Relaxed structures from a DFT study of Cl at the (11-23)[1-100] symmetric tilt grain boundary in hcp Ru

They can include metastable forms and reference structures, such as a clean host or a free molecule. Learned potentials proposed many of the starting structures, and made any amorphous part.

A periodic cell (1 Cl and 155 Ru atoms), relaxed in r2SCAN with the first 21 atoms held:
156
Lattice="7.0255 -5.8839 0 7.0255 5.8839 0 0 0 26.038" pbc="T T T"
Ru 4.684 -3.165 0
Ru 9.367 -3.165 0
Ru 7.025 2.719 0
Ru 1.209 0.243 0.578
Ru 5.892 0.243 0.578
Ru 10.576 0.243 0.578
Ru 6.915 -2.147 1.208
Ru 4.573 3.737 1.208
Ru 9.257 3.737 1.208
Ru 6.079 -4.632 1.687
Ru 3.737 1.252 1.687
Ru 8.42 1.252 1.687
Ru 7.972 -4.632 24.351
Ru 5.631 1.252 24.351
Ru 10.314 1.252 24.351
Ru 7.135 -2.147 24.83
Ru 4.794 3.737 24.83
Ru 9.478 3.737 24.83
Ru 3.475 0.243 25.46
Ru 8.159 0.243 25.46
Ru 12.842 0.243 25.46
Ru 4.52 -1.291 2.033
Ru 9.203 -1.289 2.032
Ru 6.861 4.593 2.033
Ru 8.404 -3.759 2.561
Ru 6.062 2.13 2.558
Ru 10.745 2.129 2.555
Ru 2.172 -0.328 3.078
Ru 6.855 -0.33 3.081
Ru 11.54 -0.33 3.076
Ru 6.067 -2.784 3.596
Ru 3.726 3.1 3.595
Ru 8.41 3.104 3.592
Ru 6.868 -5.27 4.076
Ru 4.527 0.609 4.078
Ru 9.21 0.611 4.074
Ru 3.733 -1.868 4.536
Ru 8.417 -1.87 4.536
Ru 6.078 4.015 4.537
Ru 2.17 1.549 5.029
Ru 6.859 1.54 5.037
Ru 11.54 1.547 5.028
Ru 1.398 -0.93 5.53
Ru 6.081 -0.921 5.532
Ru 10.767 -0.922 5.525
Ru 6.865 -3.398 6.017
Ru 4.528 2.481 6.011
Ru 9.209 2.482 6.017
Ru 3.738 0.002 6.501
Ru 8.422 0.008 6.509
Ru 13.105 0.006 6.503
Ru 4.528 -2.482 7.001
Ru 9.207 -2.473 6.986
Ru 6.87 3.409 6.999
Ru 1.404 0.945 7.498
Ru 6.094 0.929 7.491
Ru 10.766 0.932 7.482
Ru 2.181 -1.537 7.977
Ru 6.874 -1.534 7.999
Ru 11.545 -1.532 7.965
Ru 6.08 -4.005 8.474
Ru 3.731 1.886 8.457
Ru 8.436 1.871 8.48
Ru 4.538 -0.596 8.939
Ru 9.212 -0.58 8.929
Ru 6.874 5.275 8.941
Ru 3.775 -3.071 9.439
Ru 8.427 -3.127 9.394
Ru 6.051 2.798 9.428
Ru 2.183 0.308 9.926
Ru 11.54 0.32 9.932
Ru 6.88 0.363 9.914
Ru 10.833 -2.157 10.415
Ru 6.055 -2.108 10.464
Ru 8.407 3.758 10.453
Ru 4.536 1.291 10.943
Ru 9.235 1.348 10.921
Ru 6.874 -4.582 10.964
Ru 3.742 -1.252 11.345
Ru 6.092 4.63 11.337
Cl 8.487 -1.665 11.716
Ru 4.602 -3.752 11.821
Ru 9.311 -3.835 11.832
Ru 6.951 2.118 11.805
Ru 1.178 -0.272 12.435
Ru 10.582 -0.267 12.38
Ru 5.788 -0.181 12.511
Ru 4.689 3.128 13.017
Ru 9.363 3.119 13.031
Ru 6.91 -2.761 13.053
Ru 3.405 -0.291 13.646
Ru 12.792 -0.251 13.605
Ru 8.089 -0.233 13.573
Ru 7.109 2.16 14.234
Ru 4.752 -3.759 14.258
Ru 9.456 -3.773 14.254
Ru 5.59 -1.26 14.731
Ru 10.288 -1.266 14.688
Ru 7.958 4.632 14.709
Ru 7.154 -4.611 15.071
Ru 4.819 1.272 15.057
Ru 9.483 1.273 15.06
Ru 3.272 -2.151 15.593
Ru 7.974 -2.145 15.581
Ru 5.616 3.747 15.575
Ru 2.492 0.319 16.12
Ru 7.179 0.313 16.079
Ru 11.848 0.315 16.108
Ru 5.62 -3.117 16.624
Ru 10.309 -3.102 16.62
Ru 7.96 2.78 16.622
Ru 4.825 -0.62 17.11
Ru 9.508 -0.62 17.095
Ru 7.164 5.266 17.102
Ru 7.962 -4.016 17.568
Ru 5.621 1.862 17.563
Ru 10.299 1.861 17.569
Ru 2.498 -1.552 18.063
Ru 7.182 -1.551 18.053
Ru 11.868 -1.554 18.059
Ru 7.958 0.916 18.547
Ru 3.277 0.92 18.558
Ru 12.642 0.916 18.554
Ru 4.835 -2.489 19.045
Ru 9.521 -2.486 19.043
Ru 7.176 3.393 19.043
Ru 0.943 -0.007 19.533
Ru 5.629 -0.007 19.532
Ru 10.31 -0.008 19.531
Ru 7.181 -3.411 20.022
Ru 4.84 2.473 20.023
Ru 9.521 2.471 20.024
Ru 3.282 -0.932 20.514
Ru 7.965 -0.933 20.51
Ru 12.65 -0.932 20.512
Ru 2.509 1.538 21.01
Ru 7.193 1.537 21.007
Ru 11.876 1.537 21.009
Ru 5.632 -1.878 21.5
Ru 10.316 -1.879 21.499
Ru 7.973 4.006 21.5
Ru 7.181 -5.28 21.961
Ru 4.84 0.603 21.962
Ru 9.523 0.602 21.961
Ru 7.981 -2.788 22.444
Ru 5.64 3.094 22.444
Ru 10.323 3.094 22.444
Ru 2.511 -0.334 22.96
Ru 7.195 -0.335 22.959
Ru 11.879 -0.335 22.959
Ru 5.647 -3.759 23.482
Ru 3.305 2.125 23.483
Ru 7.99 2.124 23.481
Ru 4.847 -1.294 24.006
Ru 9.531 -1.294 24.008
Ru 7.191 4.59 24.008

A periodic cell (1 Cl and 155 Ru atoms), relaxed in r2SCAN with the first 21 atoms held:
156
Lattice="7.0255 -5.8839 0 7.0255 5.8839 0 0 0 26.038" pbc="T T T"
Ru 4.684 -3.165 0
Ru 9.367 -3.165 0
Ru 7.025 2.719 0
Ru 1.209 0.243 0.578
Ru 5.892 0.243 0.578
Ru 10.576 0.243 0.578
Ru 6.915 -2.147 1.208
Ru 4.573 3.737 1.208
Ru 9.257 3.737 1.208
Ru 6.079 -4.632 1.687
Ru 3.737 1.252 1.687
Ru 8.42 1.252 1.687
Ru 7.972 -4.632 24.351
Ru 5.631 1.252 24.351
Ru 10.314 1.252 24.351
Ru 7.135 -2.147 24.83
Ru 4.794 3.737 24.83
Ru 9.478 3.737 24.83
Ru 3.475 0.243 25.46
Ru 8.159 0.243 25.46
Ru 12.842 0.243 25.46
Ru 4.519 -1.294 2.033
Ru 9.201 -1.293 2.029
Ru 6.857 4.594 2.032
Ru 8.399 -3.758 2.554
Ru 6.058 2.128 2.559
Ru 10.741 2.13 2.559
Ru 2.163 -0.33 3.077
Ru 6.847 -0.329 3.078
Ru 11.534 -0.328 3.079
Ru 6.057 -2.78 3.594
Ru 3.72 3.102 3.593
Ru 8.401 3.092 3.597
Ru 6.857 -5.272 4.08
Ru 4.516 0.61 4.078
Ru 9.201 0.608 4.081
Ru 3.72 -1.874 4.535
Ru 8.403 -1.87 4.528
Ru 6.065 4.014 4.541
Ru 2.159 1.545 5.016
Ru 6.844 1.544 5.034
Ru 11.528 1.543 5.036
Ru 1.386 -0.924 5.535
Ru 6.067 -0.923 5.521
Ru 10.763 -0.924 5.527
Ru 6.843 -3.402 6.016
Ru 4.508 2.486 6.017
Ru 9.192 2.484 6.02
Ru 3.711 0.001 6.514
Ru 8.404 0.006 6.513
Ru 13.082 -0.004 6.515
Ru 4.5 -2.475 6.996
Ru 9.227 -2.472 6.961
Ru 6.846 3.411 7.008
Ru 1.399 0.874 7.457
Ru 6.043 0.941 7.489
Ru 10.764 0.937 7.491
Ru 2.15 -1.551 8
Ru 6.798 -1.501 7.976
Ru 11.518 -1.544 8.006
Ru 6.013 -4.023 8.515
Ru 3.796 1.844 8.487
Ru 8.394 1.877 8.48
Cl 8.203 -3.129 8.938
Ru 4.514 -0.618 8.947
Ru 9.209 -0.545 8.94
Ru 6.859 5.277 8.965
Ru 3.707 -3.098 9.43
Ru 6.057 2.786 9.439
Ru 11.515 0.321 9.945
Ru 2.163 0.298 10.002
Ru 6.839 0.318 9.952
Ru 5.99 -2.115 10.533
Ru 10.759 -2.133 10.496
Ru 8.389 3.751 10.477
Ru 4.488 1.295 11.013
Ru 9.186 1.273 10.991
Ru 6.762 -4.672 11.124
Ru 8.382 -1.288 11.347
Ru 3.721 -1.247 11.338
Ru 6.032 4.602 11.344
Ru 4.516 -3.741 11.83
Ru 9.168 -3.69 11.769
Ru 6.919 2.132 11.82
Ru 10.584 -0.27 12.426
Ru 1.212 -0.259 12.45
Ru 5.884 -0.232 12.464
Ru 7.003 -2.72 13.03
Ru 9.344 3.144 13.031
Ru 4.744 3.143 13.091
Ru 3.48 -0.265 13.613
Ru 8.179 -0.234 13.576
Ru 12.844 -0.247 13.602
Ru 4.794 -3.741 14.234
Ru 9.504 -3.747 14.164
Ru 7.135 2.143 14.242
Ru 5.628 -1.259 14.723
Ru 10.323 -1.254 14.705
Ru 7.975 4.63 14.721
Ru 7.198 -4.598 15.052
Ru 4.85 1.28 15.066
Ru 9.536 1.287 15.069
Ru 3.313 -2.134 15.586
Ru 8.013 -2.142 15.568
Ru 5.655 3.746 15.6
Ru 2.519 0.329 16.098
Ru 7.209 0.317 16.094
Ru 11.893 0.33 16.105
Ru 5.653 -3.102 16.622
Ru 10.329 -3.102 16.611
Ru 7.992 2.78 16.624
Ru 4.851 -0.615 17.106
Ru 9.538 -0.616 17.096
Ru 7.194 5.272 17.107
Ru 7.988 -4.012 17.559
Ru 5.647 1.867 17.566
Ru 10.331 1.868 17.568
Ru 2.523 -1.543 18.056
Ru 7.209 -1.547 18.052
Ru 11.889 -1.548 18.061
Ru 3.297 0.924 18.548
Ru 7.983 0.921 18.547
Ru 12.666 0.921 18.553
Ru 4.857 -2.482 19.044
Ru 9.541 -2.483 19.038
Ru 7.198 3.4 19.043
Ru 0.965 -0.002 19.533
Ru 5.649 -0.003 19.532
Ru 10.33 -0.002 19.531
Ru 7.199 -3.408 20.019
Ru 4.856 2.475 20.021
Ru 9.54 2.476 20.02
Ru 3.299 -0.929 20.511
Ru 7.982 -0.931 20.509
Ru 12.666 -0.929 20.512
Ru 2.524 1.541 21.006
Ru 7.207 1.54 21.006
Ru 11.89 1.54 21.008
Ru 5.645 -1.877 21.499
Ru 10.328 -1.875 21.499
Ru 7.986 4.009 21.499
Ru 7.192 -5.277 21.961
Ru 4.851 0.607 21.961
Ru 9.533 0.606 21.96
Ru 7.991 -2.787 22.443
Ru 5.649 3.097 22.444
Ru 10.333 3.097 22.444
Ru 2.519 -0.333 22.958
Ru 7.203 -0.333 22.958
Ru 11.887 -0.333 22.958
Ru 5.652 -3.757 23.48
Ru 3.309 2.126 23.48
Ru 7.994 2.126 23.481
Ru 4.852 -1.293 24.008
Ru 9.535 -1.293 24.008
Ru 7.194 4.591 24.008

A slab (1 Cl and 156 Ru atoms, net moment 1.4 μB), relaxed in r2SCAN with the first 21 atoms held:
157
Lattice="7.0255 -5.8839 0 7.0255 5.8839 0 0 0 37.92" pbc="T T F"
Ru 7.97 -4.627 17.519
Ru 5.629 1.257 17.519
Ru 10.313 1.257 17.519
Ru 7.13 -2.144 17.993
Ru 4.789 3.74 17.993
Ru 9.473 3.74 17.993
Ru 3.472 0.247 18.628
Ru 8.156 0.247 18.628
Ru 12.84 0.247 18.628
Ru 4.683 -3.158 19.201
Ru 9.366 -3.158 19.201
Ru 7.024 2.726 19.201
Ru 1.205 0.25 19.782
Ru 5.889 0.25 19.782
Ru 10.573 0.25 19.782
Ru 6.915 -2.14 20.409
Ru 4.573 3.744 20.409
Ru 9.257 3.744 20.409
Ru 6.074 -4.626 20.891
Ru 3.732 1.258 20.891
Ru 8.415 1.258 20.891
Ru 7.197 -2.757 6.491
Ru 4.855 3.127 6.491
Ru 9.539 3.127 6.491
Ru 3.278 -0.302 6.943
Ru 7.962 -0.302 6.943
Ru 12.645 -0.302 6.943
Ru 4.871 -3.678 7.36
Ru 9.555 -3.678 7.36
Ru 7.213 2.206 7.36
Ru 5.604 -1.213 7.781
Ru 10.288 -1.213 7.781
Ru 7.946 4.671 7.781
Ru 7.22 -4.616 8.257
Ru 4.878 1.268 8.257
Ru 9.561 1.268 8.257
Ru 3.307 -2.157 8.791
Ru 7.99 -2.157 8.791
Ru 5.649 3.727 8.791
Ru 2.5 0.327 9.254
Ru 7.184 0.327 9.254
Ru 11.867 0.327 9.254
Ru 5.635 -3.075 9.743
Ru 10.319 -3.075 9.743
Ru 7.977 2.809 9.743
Ru 4.867 -0.603 10.242
Ru 9.55 -0.603 10.242
Ru 7.208 5.281 10.242
Ru 7.973 -4.014 10.745
Ru 5.631 1.87 10.745
Ru 10.315 1.87 10.745
Ru 2.511 -1.544 11.229
Ru 7.194 -1.544 11.229
Ru 11.878 -1.544 11.229
Ru 3.299 0.928 11.701
Ru 7.982 0.928 11.701
Ru 12.666 0.928 11.701
Ru 4.856 -2.476 12.199
Ru 9.539 -2.476 12.199
Ru 7.197 3.408 12.199
Ru 0.956 0.012 12.697
Ru 5.64 0.012 12.697
Ru 10.324 0.012 12.697
Ru 7.192 -3.4 13.188
Ru 4.851 2.484 13.188
Ru 9.534 2.484 13.188
Ru 3.294 -0.926 13.672
Ru 7.978 -0.926 13.672
Ru 12.661 -0.926 13.672
Ru 2.52 1.545 14.162
Ru 7.204 1.545 14.162
Ru 11.887 1.545 14.162
Ru 5.639 -1.873 14.659
Ru 10.322 -1.873 14.659
Ru 7.981 4.011 14.659
Ru 7.189 -5.273 15.127
Ru 4.847 0.611 15.127
Ru 9.531 0.611 15.127
Ru 7.988 -2.779 15.607
Ru 5.646 3.104 15.607
Ru 10.33 3.105 15.607
Ru 2.513 -0.327 16.122
Ru 7.196 -0.327 16.122
Ru 11.88 -0.327 16.122
Ru 5.647 -3.753 16.642
Ru 3.305 2.131 16.642
Ru 7.989 2.131 16.642
Ru 4.848 -1.286 17.17
Ru 9.532 -1.285 17.17
Ru 7.19 4.598 17.171
Ru 4.514 -1.284 21.235
Ru 9.198 -1.284 21.235
Ru 6.855 4.6 21.235
Ru 8.397 -3.751 21.764
Ru 6.055 2.133 21.765
Ru 10.738 2.133 21.764
Ru 2.166 -0.325 22.285
Ru 6.849 -0.325 22.284
Ru 11.533 -0.325 22.285
Ru 6.061 -2.779 22.797
Ru 3.719 3.105 22.798
Ru 8.403 3.105 22.797
Ru 6.858 -5.275 23.284
Ru 4.515 0.609 23.283
Ru 9.199 0.608 23.285
Ru 3.725 -1.871 23.749
Ru 8.408 -1.87 23.746
Ru 6.067 4.014 23.749
Ru 2.16 1.549 24.239
Ru 11.529 1.549 24.237
Ru 6.845 1.55 24.236
Ru 1.385 -0.917 24.733
Ru 6.069 -0.918 24.729
Ru 10.753 -0.919 24.731
Ru 6.855 -3.393 25.217
Ru 4.509 2.49 25.219
Ru 9.198 2.491 25.216
Ru 3.724 0.006 25.716
Ru 8.409 0.009 25.718
Ru 13.094 0.004 25.718
Ru 4.509 -2.479 26.214
Ru 9.193 -2.48 26.217
Ru 6.854 3.403 26.212
Ru 1.386 0.93 26.696
Ru 6.064 0.93 26.686
Ru 10.751 0.926 26.689
Ru 2.161 -1.537 27.181
Ru 6.84 -1.529 27.171
Ru 11.53 -1.535 27.173
Ru 6.081 -4.006 27.674
Ru 3.735 1.88 27.674
Ru 8.422 1.868 27.663
Ru 4.502 -0.595 28.172
Ru 9.191 -0.603 28.172
Ru 6.853 5.289 28.172
Ru 3.71 -3.074 28.663
Ru 8.408 -3.072 28.657
Ru 6.061 2.811 28.658
Ru 2.159 0.325 29.149
Ru 6.857 0.325 29.12
Ru 11.551 0.319 29.125
Ru 10.767 -2.158 29.665
Ru 6.088 -2.138 29.658
Ru 8.444 3.732 29.673
Ru 6.813 -4.604 30.109
Ru 4.492 1.267 30.125
Ru 9.162 1.253 30.138
Ru 3.745 -1.203 30.543
Ru 8.431 -1.194 30.546
Ru 6.099 4.689 30.554
Ru 4.484 -3.712 30.971
Ru 9.226 -3.708 31.027
Ru 6.839 2.172 30.974
Ru 1.337 -0.307 31.448
Ru 6.072 -0.28 31.424
Ru 10.755 -0.287 31.427
Cl 1.74 1.276 33.189

A slab (1 Cl and 156 Ru atoms, net moment 2.5 μB), relaxed in r2SCAN with the first 21 atoms held:
157
Lattice="7.0255 -5.8839 0 7.0255 5.8839 0 0 0 37.92" pbc="T T F"
Ru 7.97 -4.627 17.519
Ru 5.629 1.257 17.519
Ru 10.313 1.257 17.519
Ru 7.13 -2.144 17.993
Ru 4.789 3.74 17.993
Ru 9.473 3.74 17.993
Ru 3.472 0.247 18.628
Ru 8.156 0.247 18.628
Ru 12.84 0.247 18.628
Ru 4.683 -3.158 19.201
Ru 9.366 -3.158 19.201
Ru 7.024 2.726 19.201
Ru 1.205 0.25 19.782
Ru 5.889 0.25 19.782
Ru 10.573 0.25 19.782
Ru 6.915 -2.14 20.409
Ru 4.573 3.744 20.409
Ru 9.257 3.744 20.409
Ru 6.074 -4.626 20.891
Ru 3.732 1.258 20.891
Ru 8.415 1.258 20.891
Ru 7.197 -2.757 6.491
Ru 4.855 3.127 6.491
Ru 9.539 3.127 6.491
Ru 3.278 -0.302 6.943
Ru 7.962 -0.302 6.943
Ru 12.645 -0.302 6.943
Ru 4.871 -3.678 7.36
Ru 9.554 -3.678 7.36
Ru 7.213 2.206 7.36
Ru 5.604 -1.213 7.781
Ru 10.288 -1.213 7.781
Ru 7.946 4.671 7.781
Ru 7.22 -4.616 8.257
Ru 4.878 1.268 8.257
Ru 9.561 1.268 8.257
Ru 3.307 -2.156 8.791
Ru 7.99 -2.156 8.791
Ru 5.649 3.727 8.791
Ru 2.5 0.327 9.254
Ru 7.184 0.327 9.254
Ru 11.867 0.327 9.254
Ru 5.635 -3.075 9.743
Ru 10.319 -3.075 9.743
Ru 7.977 2.809 9.743
Ru 4.867 -0.603 10.242
Ru 9.55 -0.603 10.242
Ru 7.208 5.281 10.242
Ru 7.973 -4.014 10.745
Ru 5.631 1.87 10.745
Ru 10.315 1.87 10.745
Ru 2.511 -1.544 11.229
Ru 7.195 -1.544 11.229
Ru 11.878 -1.544 11.229
Ru 3.299 0.928 11.701
Ru 7.982 0.928 11.701
Ru 12.666 0.928 11.701
Ru 4.856 -2.476 12.199
Ru 9.539 -2.476 12.199
Ru 7.197 3.408 12.199
Ru 0.956 0.013 12.697
Ru 5.64 0.012 12.697
Ru 10.324 0.012 12.697
Ru 7.192 -3.4 13.188
Ru 4.85 2.484 13.188
Ru 9.534 2.484 13.188
Ru 3.294 -0.925 13.672
Ru 7.978 -0.926 13.672
Ru 12.661 -0.925 13.672
Ru 2.52 1.545 14.162
Ru 7.204 1.545 14.162
Ru 11.887 1.546 14.162
Ru 5.639 -1.873 14.659
Ru 10.322 -1.873 14.659
Ru 7.981 4.011 14.659
Ru 7.189 -5.273 15.127
Ru 4.847 0.611 15.127
Ru 9.531 0.611 15.127
Ru 7.988 -2.779 15.607
Ru 5.646 3.104 15.607
Ru 10.33 3.105 15.607
Ru 2.513 -0.327 16.122
Ru 7.196 -0.327 16.122
Ru 11.88 -0.327 16.122
Ru 5.647 -3.752 16.641
Ru 3.305 2.132 16.642
Ru 7.989 2.131 16.642
Ru 4.848 -1.285 17.17
Ru 9.532 -1.286 17.17
Ru 7.19 4.598 17.17
Ru 4.514 -1.285 21.236
Ru 9.197 -1.283 21.235
Ru 6.855 4.6 21.235
Ru 8.397 -3.751 21.765
Ru 6.054 2.132 21.765
Ru 10.738 2.133 21.764
Ru 2.165 -0.324 22.283
Ru 6.849 -0.325 22.285
Ru 11.532 -0.325 22.284
Ru 6.061 -2.778 22.797
Ru 3.718 3.106 22.798
Ru 8.403 3.105 22.798
Ru 6.856 -5.274 23.285
Ru 4.515 0.61 23.284
Ru 9.198 0.61 23.282
Ru 3.724 -1.866 23.744
Ru 8.409 -1.869 23.749
Ru 6.065 4.015 23.748
Ru 6.844 1.55 24.238
Ru 2.16 1.551 24.24
Ru 11.528 1.551 24.237
Ru 1.382 -0.915 24.727
Ru 6.07 -0.918 24.733
Ru 10.753 -0.918 24.731
Ru 6.853 -3.392 25.219
Ru 4.51 2.49 25.219
Ru 9.191 2.496 25.218
Ru 3.723 0.006 25.715
Ru 8.408 0.008 25.718
Ru 13.09 0.006 25.716
Ru 4.512 -2.477 26.21
Ru 9.192 -2.477 26.219
Ru 6.851 3.405 26.214
Ru 1.381 0.934 26.691
Ru 6.065 0.931 26.693
Ru 10.748 0.938 26.681
Ru 2.158 -1.54 27.167
Ru 6.846 -1.534 27.178
Ru 11.523 -1.535 27.18
Ru 6.078 -4.007 27.676
Ru 3.732 1.88 27.678
Ru 8.415 1.873 27.676
Ru 4.503 -0.594 28.17
Ru 9.184 -0.59 28.162
Ru 6.853 5.291 28.169
Ru 3.715 -3.072 28.657
Ru 8.41 -3.067 28.685
Ru 6.05 2.806 28.658
Ru 2.173 0.325 29.122
Ru 6.858 0.305 29.146
Ru 11.559 0.334 29.104
Ru 10.781 -2.124 29.633
Ru 6.078 -2.14 29.658
Ru 8.426 3.74 29.659
Ru 6.822 -4.616 30.136
Ru 4.468 1.269 30.134
Ru 9.16 1.282 30.123
Ru 6.078 4.692 30.549
Ru 3.728 -1.201 30.556
Ru 8.398 -1.183 30.584
Ru 4.5 -3.715 30.973
Ru 9.19 -3.739 31.017
Ru 6.813 2.191 30.973
Ru 1.385 -0.297 31.424
Ru 6.017 -0.276 31.438
Ru 10.765 -0.23 31.446
Cl 9.402 -1.945 32.718

A slab (1 Cl and 156 Ru atoms, net moment 2.5 μB), relaxed in r2SCAN with the first 21 atoms held:
157
Lattice="7.0255 -5.8839 0 7.0255 5.8839 0 0 0 37.92" pbc="T T F"
Ru 7.97 -4.627 17.519
Ru 5.629 1.257 17.519
Ru 10.313 1.257 17.519
Ru 7.13 -2.144 17.993
Ru 4.789 3.74 17.993
Ru 9.473 3.74 17.993
Ru 3.472 0.247 18.628
Ru 8.156 0.247 18.628
Ru 12.84 0.247 18.628
Ru 4.683 -3.158 19.201
Ru 9.366 -3.158 19.201
Ru 7.024 2.726 19.201
Ru 1.205 0.25 19.782
Ru 5.889 0.25 19.782
Ru 10.573 0.25 19.782
Ru 6.915 -2.14 20.409
Ru 4.573 3.744 20.409
Ru 9.257 3.744 20.409
Ru 6.074 -4.626 20.891
Ru 3.732 1.258 20.891
Ru 8.415 1.258 20.891
Ru 7.197 -2.757 6.491
Ru 4.855 3.127 6.491
Ru 9.539 3.127 6.491
Ru 3.278 -0.302 6.943
Ru 7.962 -0.302 6.943
Ru 12.645 -0.302 6.943
Ru 4.871 -3.678 7.36
Ru 9.555 -3.678 7.36
Ru 7.213 2.206 7.36
Ru 5.604 -1.213 7.781
Ru 10.288 -1.213 7.781
Ru 7.946 4.671 7.781
Ru 7.22 -4.616 8.257
Ru 4.878 1.268 8.257
Ru 9.561 1.268 8.257
Ru 3.307 -2.156 8.791
Ru 7.99 -2.156 8.791
Ru 5.649 3.727 8.791
Ru 2.5 0.327 9.254
Ru 7.184 0.327 9.254
Ru 11.867 0.327 9.254
Ru 5.635 -3.075 9.743
Ru 10.319 -3.075 9.743
Ru 7.977 2.809 9.743
Ru 4.867 -0.603 10.242
Ru 9.55 -0.603 10.242
Ru 7.209 5.281 10.242
Ru 7.973 -4.014 10.745
Ru 5.631 1.87 10.745
Ru 10.315 1.87 10.745
Ru 2.511 -1.544 11.229
Ru 7.195 -1.544 11.229
Ru 11.878 -1.544 11.229
Ru 3.299 0.928 11.701
Ru 7.982 0.928 11.701
Ru 12.666 0.928 11.701
Ru 4.856 -2.475 12.199
Ru 9.539 -2.475 12.199
Ru 7.197 3.408 12.199
Ru 0.956 0.012 12.697
Ru 5.64 0.013 12.697
Ru 10.324 0.012 12.697
Ru 7.192 -3.4 13.188
Ru 4.851 2.484 13.188
Ru 9.534 2.484 13.188
Ru 3.294 -0.926 13.672
Ru 7.978 -0.925 13.672
Ru 12.661 -0.925 13.672
Ru 2.52 1.545 14.162
Ru 7.204 1.546 14.162
Ru 11.887 1.546 14.162
Ru 5.639 -1.873 14.659
Ru 10.322 -1.873 14.659
Ru 7.981 4.011 14.659
Ru 7.189 -5.273 15.127
Ru 4.847 0.611 15.127
Ru 9.531 0.611 15.127
Ru 7.988 -2.779 15.607
Ru 5.646 3.105 15.607
Ru 10.33 3.105 15.607
Ru 2.513 -0.327 16.122
Ru 7.197 -0.326 16.122
Ru 11.88 -0.327 16.122
Ru 5.647 -3.752 16.642
Ru 3.305 2.131 16.641
Ru 7.989 2.132 16.642
Ru 4.848 -1.286 17.17
Ru 9.532 -1.286 17.17
Ru 7.19 4.598 17.17
Ru 4.513 -1.283 21.235
Ru 9.197 -1.284 21.235
Ru 6.856 4.599 21.236
Ru 8.396 -3.751 21.765
Ru 6.054 2.133 21.764
Ru 10.739 2.133 21.765
Ru 2.165 -0.325 22.285
Ru 6.848 -0.325 22.285
Ru 11.532 -0.324 22.284
Ru 6.06 -2.778 22.798
Ru 3.719 3.105 22.798
Ru 8.402 3.106 22.797
Ru 6.857 -5.273 23.284
Ru 4.514 0.61 23.282
Ru 9.197 0.61 23.285
Ru 3.724 -1.868 23.749
Ru 8.407 -1.869 23.748
Ru 6.065 4.018 23.744
Ru 2.16 1.55 24.238
Ru 6.844 1.552 24.236
Ru 11.527 1.551 24.24
Ru 1.385 -0.917 24.733
Ru 6.069 -0.917 24.731
Ru 10.749 -0.915 24.727
Ru 6.851 -3.394 25.22
Ru 4.507 2.496 25.218
Ru 9.194 2.493 25.219
Ru 3.723 0.009 25.718
Ru 8.406 0.006 25.716
Ru 13.09 0.007 25.715
Ru 4.508 -2.477 26.219
Ru 9.192 -2.479 26.214
Ru 6.853 3.407 26.21
Ru 1.381 0.931 26.693
Ru 6.064 0.938 26.682
Ru 10.747 0.934 26.69
Ru 2.162 -1.533 27.177
Ru 6.839 -1.535 27.181
Ru 11.524 -1.539 27.167
Ru 6.073 -4.004 27.677
Ru 3.731 1.874 27.676
Ru 8.419 1.878 27.676
Ru 4.499 -0.589 28.162
Ru 9.193 -0.592 28.17
Ru 6.844 5.29 28.17
Ru 3.725 -3.066 28.685
Ru 8.391 -3.077 28.658
Ru 6.055 2.812 28.656
Ru 2.173 0.305 29.146
Ru 6.875 0.335 29.105
Ru 11.54 0.326 29.121
Ru 6.096 -2.123 29.633
Ru 10.765 -2.143 29.659
Ru 8.419 3.745 29.658
Ru 6.808 -4.615 30.134
Ru 4.475 1.282 30.124
Ru 9.162 1.268 30.135
Ru 8.419 -1.191 30.549
Ru 3.712 -1.183 30.583
Ru 6.067 4.684 30.556
Ru 4.506 -3.737 31.017
Ru 9.154 -3.693 30.973
Ru 6.84 2.171 30.973
Ru 1.332 -0.275 31.438
Ru 10.754 -0.295 31.424
Ru 6.077 -0.228 31.446
Cl 4.717 -1.944 32.719
